DFT results

compound	symmetry	system	method	remark	ΔE_f [eV]
tetragonal Pd12Ag3Cu	P4/mmm, No. 123	neutral vacant Ag site (site 2 of 2), relative to the pure elements, supercell of 32 atoms	PBEsol	-	1.6
triclinic Hf6C3N2O	P-1, No. 2	neutral vacant Hf site (next to 3 C and 3 N), relative to the pure elements, supercell of 36 atoms	BEEF-vdW	doubtful: it includes the strain energy of another functional's geometry	4.2
rhombohedral Mg4RhAu2Ag	R-3m, No. 166	neutral vacant Au site, relative to the pure elements, supercell of 32 atoms	BEEF-vdW	doubtful: it includes the strain energy of another functional's geometry	1.5
PdNi5PtGe4	P3m1	neutral Ni vacancy (next to 6 Ge, 4 Ni and 1 Pt), 33-atom cell, from the pure elements	r2SCAN+rVV10	-	0.7
monoclinic ordered In0.5Ga0.5Se0.125Te0.875	Pm, No. 6	neutral vacant Ga site (site 1 of 4), relative to the pure elements, supercell of 32 atoms	HSE06+D3(BJ)	doubtful: it includes the strain energy of another functional's geometry	2.2
tetragonal SrMg2AuGa	I4mm, No. 107	neutral Au on the Ga site, relative to the pure elements, supercell of 25 atoms	optB88-vdW	doubtful: it includes the strain energy of another functional's geometry	-0.9
TiNi3Si4	Pm	neutral Si vacancy (site 2 of 4), 32-atom cell, from the pure elements	r2SCAN	-	0.5
rhombohedral RbAu3Si	R3, No. 146	neutral Kr interstitial, relative to the pure elements, supercell of 35 atoms	r2SCAN+SOC	doubtful: it includes the strain energy of another functional's geometry	3.0